{"formula": "Ba", "sg": "Im-3m", "case": "r2SCAN structure", "xc": "r2SCAN + SOC", "remark": "the structure isn't fully relaxed", "mean Fermi velocity [×10⁵ m/s]": 4.29}
{"formula": "Hf2Ga3", "sg": "Fdd2", "case": "r2SCAN structure, axes c < a < b", "xc": "r²SCAN", "mean Fermi velocity [×10⁵ m/s]": 4.81}
{"formula": "NbRh", "sg": "Pmma, no. 51", "case": "r2SCAN structure, axes b < c < a", "xc": "HSE06", "mean Fermi velocity [×10⁵ m/s]": 5.72}
{"formula": "LaIrGe3", "sg": "I4mm, no. 107", "case": "r2SCAN structure", "xc": "LAK", "mean Fermi velocity [×10⁵ m/s]": 6.65}
{"formula": "ScCu4Sn", "sg": "F-43m, no. 216", "case": "r2SCAN structure", "xc": "r2SCAN + SOC", "remark": "the lattice has imaginary phonons at 295 K in one or more functionals", "mean Fermi velocity [×10⁵ m/s]": 4.11}
{"formula": "Hf6PtAl2", "sg": "P-62m", "case": "r2SCAN structure", "xc": "HSE06", "mean Fermi velocity [×10⁵ m/s]": 5.32}
{"formula": "SrNi5P3", "sg": "Cmcm, no. 63", "case": "r2SCAN structure, axes a < c < b", "xc": "LAK", "mean Fermi velocity [×10⁵ m/s]": 2.97}
{"formula": "V8N", "sg": "P42/mnm, no. 136", "case": "r2SCAN structure", "xc": "LAK", "mean Fermi velocity [×10⁵ m/s]": 2.86}